Simulation summary

formula & functional & remark & result \\
\hline
BN* → B* + N* on Si-terminated tetragonal MoSi$_{2}$(112) & harmonic transition-state theory on RPBE//rev-vdW-DF2 & the surface itself rearranges & log10(k$_{f}$/s⁻¹) at 200 °C -1.8; log10(k$_{f}$/s⁻¹) at 300 °C 0.8; log10(k$_{f}$/s⁻¹) at 400 °C 2.6 \\
the reaction Ti(CH3)(NH)Cl3* → Ti(NH)Cl3* + CH3* on N/Ti-terminated TiN(100) & RPBE//rev-vdW-DF2 & this method puts whole depositions too far uphill & energy change of the surface reaction, each species adsorbed on its own -0.46 eV \\